Simulation summary

Sr2NiTaO6 in I4/m, no. 87, neutral Ni vacancy (VNi), 40-atom cell, from the pure elements by HSE (remark: doubtful: it includes the strain energy of another functional's geometry) => ΔEf 8.3 eV
Na2Ga2SSe3 in C2, neutral Ga vacancy, 48-atom cell, from the pure elements by LDA (remark: doubtful: it includes the strain energy of another functional's geometry) => ΔEf 3.7 eV
MoMn2B4 in Immm, neutral B vacancy (9-fold site), 35-atom cell, from the pure elements by PET-OMat-S (machine-learned potential) => ΔEf 1.2 eV
MgZn2Te3 in Cmc2_1, no. 36, neutral Zn-on-Mg antisite defect (ZnMg), 24-atom cell, from the pure elements by GGA-PBEsol => ΔEf 0.9 eV
La2PtAl3 in R-3m, no. 166, neutral N interstitial (N(i)), 24-atom cell, from the pure elements by rMS-RPBEl (remark: doubtful: it includes the strain energy of another functional's geometry) => ΔEf -0.3 eV
Ba4Rh2AuZn in P-6m2, no. 187, neutral Zn-on-Au antisite defect (ZnAu), 32-atom cell, from the pure elements by HSE (remark: doubtful: it includes the strain energy of another functional's geometry) => ΔEf -0.1 eV
TaNb4CN4 in I4mm, neutral Nb vacancy (site 1 of 4), 50-atom cell, from the pure elements by PET-MAD-S 1.6 (machine-learned potential) => ΔEf 1.1 eV
CsCuSe4 in P2_12_12_1, no. 19, neutral Se vacancy (VSe) (next to 1 Cu and 1 Se), 48-atom cell, from the pure elements by GGA-PBEsol => ΔEf 0.9 eV
Zr5CdPb3 in P63/mcm, neutral Cd vacancy, 36-atom cell, from the pure elements by r²SCAN => ΔEf 0.7 eV
Sc10In3Sb3 in P-62m, no. 189, neutral In vacancy (VIn), 32-atom cell, from the pure elements by r²SCAN => ΔEf 2.8 eV
HfPo in P6_3/mmc, no. 194, neutral Po vacancy (VPo), 36-atom cell, Hf-rich by r²SCAN+D3(BJ) (remark: doubtful: it includes the strain energy of another functional's geometry) => ΔEf 0.8 eV
La5Y3Sb8 in R-3m, neutral La vacancy (site 3 of 3), 32-atom cell, from the pure elements by r²SCAN => ΔEf 6.1 eV
Mg2IrSi2 in P4/mbm, no. 127, neutral Si interstitial (Si(i)), 40-atom cell, from the pure elements by OFR2 (remark: doubtful: it includes the strain energy of another functional's geometry) => ΔEf 0.6 eV
MgAu6 in P4/mmm, no. 123, neutral Au vacancy (VAu) (12-fold site), 28-atom cell, Mg-rich by MS1 (remark: doubtful: it includes the strain energy of another functional's geometry) => ΔEf 0.3 eV
CaLaAuSn in F-43m, neutral Ca-on-Sn antisite, 32-atom cell, from the pure elements by SevenNet-0 (machine-learned potential) => ΔEf 1.5 eV
Y2In3Al3N8 in P-4, no. 81, neutral In vacancy (VIn) (site 1 of 2), 32-atom cell, from the pure elements by r²SCAN => ΔEf 4.7 eV
Pd2CuSn in P4/mmm, no. 123, neutral Sn-on-Cu antisite defect (SnCu), 32-atom cell, from the pure elements by GGA-PBEsol (remark: doubtful) => ΔEf 0.8 eV
CrPd14Ga in P4/mmm, no. 123, neutral Pd vacancy (VPd) (site 1 of 5), 32-atom cell, from the pure elements by PET-OMat-S (machine-learned potential) => ΔEf 1.1 eV
Sn2Pt2S3Se5 in P3m1, no. 156, neutral Sn vacancy (VSn) (site 2 of 2), 48-atom cell, from the pure elements by PET-MAD-S 1.6 (machine-learned potential) (remark: doubtful: it includes the strain energy of another functional's geometry) => ΔEf 4.4 eV
Cr3NbTi2N6 in P3m1, no. 156, neutral Cr vacancy (VCr) (site 2 of 3), 48-atom cell, from the pure elements by GGA-PBEsol => ΔEf 1.2 eV
Mo4S2Se5Te in Pm, no. 6, neutral Se-on-S antisite defect (SeS) (site 2 of 2), 24-atom cell, from the pure elements by vdW-DF3-opt2 (remark: doubtful: it includes the strain energy of another functional's geometry) => ΔEf 0.5 eV
CaRuBi2O8 in P2/m, no. 10, neutral Ca-on-Bi antisite defect (CaBi), 24-atom cell, from the pure elements by HSE (remark: doubtful: it includes the strain energy of another functional's geometry) => ΔEf -3.7 eV
Sc2AgSi2 in P4/mbm, no. 127, neutral Xe interstitial (Xe(i)), 30-atom cell, from the pure elements by SevenNet-0 (machine-learned potential) => ΔEf 8.1 eV
Cd3S2Te in Cm, no. 8, neutral S vacancy (VS) (site 1 of 4), 36-atom cell, from the pure elements by PET-MAD-S 1.6 (machine-learned potential) => ΔEf 3.1 eV
LaPtAs in P6_3/mmc, no. 194, neutral Pt vacancy (VPt), 24-atom cell, from the pure elements by optB88-vdW (remark: doubtful: it includes the strain energy of another functional's geometry) => ΔEf 1.0 eV
Nb6Mo5Pt in C2/m, no. 12, neutral Mo-on-Nb antisite defect (MoNb) (next to 7 Mo, 6 Nb and 1 Pt), 24-atom cell, from the pure elements by r²SCAN+SOC (remark: doubtful: it includes the strain energy of another functional's geometry) => ΔEf 0.5 eV
InGa3Al2As6 in Pm, no. 6, neutral In-on-Ga antisite defect (InGa) (site 1 of 3), 48-atom cell, from the pure elements by SevenNet-0 (machine-learned potential) => ΔEf 0.3 eV
Pd3AgZn in C2/m, no. 12, neutral Ag vacancy (VAg), 30-atom cell, from the pure elements by HSE (remark: doubtful: it includes the strain energy of another functional's geometry) => ΔEf 1.4 eV
Rh3Al in P4/mbm, no. 127, neutral Rh vacancy (VRh) (13-fold site), 32-atom cell, Al-rich by GGA-PBEsol => ΔEf 1.5 eV
Pt7Ge in Fm-3m, no. 225, neutral Pt vacancy (VPt) (next to 12 Pt), 32-atom cell, Pt-rich by PET-MAD-S 1.6 (machine-learned potential) => ΔEf 1.0 eV
Cs3IrF6 in C2/m, no. 12, neutral O interstitial (O(i)), 30-atom cell, from the pure elements by HSE (remark: doubtful: it includes the strain energy of another functional's geometry) => ΔEf 0.1 eV
PdAu3Al in C2/m, no. 12, neutral Pd vacancy (VPd), 30-atom cell, from the pure elements by r²SCAN => ΔEf 1.4 eV